Calculated properties

compound	case	theory	remark	desorption energy of the etch product [eV]
InF3(01-12) slab	reaction In(CF3COO)* + 2 F* → In vacancy + InF2(CF3COO)(g) at a top In atom (originally bonded to 6 F), 1.17 nm^2 surface supercell	HSE06-D3(BJ)//r²SCAN+rVV10	not checked against measurements	5.07
fluorinated monoclinic ZrO2(-111), with 18.0 F per nm²	reaction Zr(CH3)4* → Zr vacancy + Zr(CH3)4(g) at a top Zr atom (originally bonded to 6 F; already out on the surface, 6.4 Å from its lattice site), in a rebuilt form of the surface, 1.33 nm² cell	HSE06-D3(BJ)//r²SCAN+rVV10	not checked against measurements; the surface has many rebuilt forms, and lower ones may exist; the surface is metastable, as it has a lower form	1.98
HfF4(100) slab	reaction Hf(CF3COO)4* → Hf vacancy + Hf(CF3COO)4(g) at a top Hf atom (originally bonded to 6 F), 1.52 nm^2 surface supercell	RPBE//r²SCAN+rVV10	not checked against measurements; a state may be metastable	-0.86
α-AlF3(01-12) with one added AlF3 unit	reaction Al(NH2)2* + F* → AlF(NH2)2(g) at the added Al atom (originally bonded to 5 F), 1.92 nm² cell	RPBE//r²SCAN+rVV10	not checked against measurements	2.77
CaF2(111) slab	reaction Ca(C2H5)2* → Ca vacancy + Ca(C2H5)2(g) at a top Ca atom (originally bonded to 7 F), 1.52 nm^2 surface supercell	ωB97M-V//r²SCAN+rVV10	not checked against measurements	5.81
β-ZrF4(100) with one added ZrF4 unit	reaction Zr(NH2)* + 3 F* → ZrF3(NH2)(g) at the added Zr atom (originally bonded to 6 F), 1.54 nm^2 surface supercell	HSE06-D3(BJ)//r²SCAN+rVV10	not checked against measurements	2.17
clean TiO2(110) (rutile)	reaction Ti(OiPr)4* + 4 H* (on O) → Ti vacancy holding 4 H + Ti(OiPr)4(g) at a top Ti atom (originally bonded to 5 O), 1.15 nm^2 surface supercell	HSE06-D3(BJ)//r²SCAN+rVV10	not checked against measurements; a state may be metastable; crowded by its periodic images; sensitive to the slab's thickness	2.67
CuCl2(001)	reaction Cu(Me2amd)* + Cl* → Cu vacancy + CuCl(Me2amd)(g) (Me2amd = N,N'-dimethylacetamidinate) at a top Cu atom (originally bonded to 4 Cl), 1.67 nm² cell	RPBE//r²SCAN+rVV10	not checked against measurements; a ligand is more a radical than an anion; a lower magnetic state may exist; its electronic state is in doubt	-0.28
rutile SnO2(110) fluorinated to a coverage of 9.3 F atoms/nm²	reaction Sn(THF)* + 4 F* → Sn vacancy + SnF4(THF)(g) at a top Sn atom (originally bonded to 5 O and 1 F), 1.29 nm^2 surface supercell	ωB97M-V//r²SCAN+rVV10	not checked against measurements; a state may be metastable; sensitive to the slab's thickness	4.25
ScF3(100), fivefold site	reaction Sc(OH)2* + F* → Sc vacancy + ScF(OH)2(g) at a top Sc atom (originally bonded to 5 F), 1.62 nm^2 surface supercell	ωB97M-V//r²SCAN+rVV10	not checked against measurements; includes a rearrangement of the surface; the vacancy's form may be peculiar to r2SCAN+rVV10	5.72
PbF2 (β polymorph), (111) surface	reaction Pb(acac)2* → Pb vacancy + Pb(acac)2(g) at a top Pb atom (originally bonded to 7 F), 1.35 nm^2 surface supercell	r²SCAN+rVV10	not checked against measurements; a state may be metastable; may include a rearrangement of the surface; the vacancy's form may be peculiar to r2SCAN+rVV10	2.33
LaCl3(10-10)	reaction La(NMe2)* + 2 Cl* → La vacancy + LaCl2(NMe2)(g) at a top La atom (originally bonded to 8 Cl), 1.96 nm² cell	r²SCAN+rVV10	not checked against measurements	4.73
δ-ZnCl2(100)	reaction Zn(SMe2)2* + 2 Cl* → Zn vacancy + ZnCl2(SMe2)2(g) at a top Zn atom (originally bonded to 4 Cl), 1.82 nm² cell	rev-vdW-DF2//r²SCAN+rVV10	not checked against measurements; a state may be metastable	1.65
CoCl2(10-14) with one added CoCl2 unit	reaction Co(N2H4)* + 2 Cl* → CoCl2(N2H4)(g) at the added Co atom (originally bonded to 4 Cl), 1.49 nm^2 surface supercell	r²SCAN+rVV10	not checked against measurements	2.22
AgCl(100) slab	reaction Ag(py)* + Cl* → Ag vacancy + AgCl(py)(g) (py = pyridine) at a top Ag atom (originally bonded to 4 Cl), 1.81 nm^2 surface supercell	r²SCAN+rVV10	not checked against measurements; the whole slab distorted, so it may not be the real surface	2.41
GaF3(01-12) with one added GaF3 unit	reaction Ga(OCH3)2* + F* → GaF(OCH3)2(g) at the added Ga atom (originally bonded to 6 F), 2.01 nm^2 surface supercell	RPBE//r²SCAN+rVV10	not checked against measurements	1.47
MnCl2(10-14) slab	reaction Mn(dmpe)* + 2 Cl* → Mn vacancy + MnCl2(dmpe)(g) (dmpe = 1,2-bis(dimethylphosphino)ethane) at a top Mn atom (originally bonded to 5 Cl), 1.58 nm^2 surface supercell	HSE06-D3(BJ)//r²SCAN+rVV10	not checked against measurements	3.29
fluorinated α-Al2O3(0001), with 10.2 F per nm²	reaction Al(CH3CN)* + 3 F* → Al vacancy + AlF3(CH3CN)(g) at a top Al atom (originally bonded to 3 F and 3 O), in a rebuilt form of the surface, 1.37 nm² cell	r²SCAN+rVV10	not checked against measurements; the surface has many rebuilt forms, and lower ones may exist	5.37
fluorinated bixbyite Y2O3(111), with 3.1 F per nm²	reaction Y(HCOO)2* + F* → Y vacancy + YF(HCOO)2(g) at a top Y atom (originally bonded to 3 O and 3 F), 1.94 nm² cell	ωB97M-V//r²SCAN+rVV10	not checked against measurements; a state may be metastable	8.11
MgCl2(10-14) slab	reaction Mg(CH3COO)2* → Mg vacancy + Mg(CH3COO)2(g) at a top Mg atom (originally bonded to 5 Cl), 1.56 nm^2 surface supercell	ωB97M-V//r²SCAN+rVV10	not checked against measurements	3.41
W(110) + adatom	reaction W(CO)4* → W(CO)4(g) at the added W atom (originally bonded to 4 W), 1.77 nm^2 surface supercell	r²SCAN+rVV10	not checked against measurements; a state may be metastable	7.25
clean h-La2O3(0001)	reaction La(tfac)3* + 3 H* (on O) → La vacancy holding 3 H + La(tfac)3(g) (tfac = trifluoroacetylacetonate) at a top La atom (originally bonded to 6 O), 1.20 nm^2 surface supercell	RPBE//r²SCAN+rVV10	not checked against measurements; crowded by its periodic images	-1.30
amorphous form of HfF4	reaction Hf(Me2amd)2* + 2 F* → Hf vacancy + HfF2(Me2amd)2(g) (Me2amd = N,N'-dimethylacetamidinate) at a top Hf atom (originally bonded to 6 F), 1.39 nm^2 surface supercell	ωB97M-V//r²SCAN+rVV10	not checked against measurements; a state may be metastable; one site of one small amorphous model	3.61
MgF2(110) slab	reaction Mg(SCH3)2* → Mg vacancy + Mg(SCH3)2(g) at a top Mg atom (originally bonded to 5 F), 1.58 nm^2 surface supercell	ωB97M-V//r²SCAN+rVV10	not checked against measurements; a state may be metastable	4.65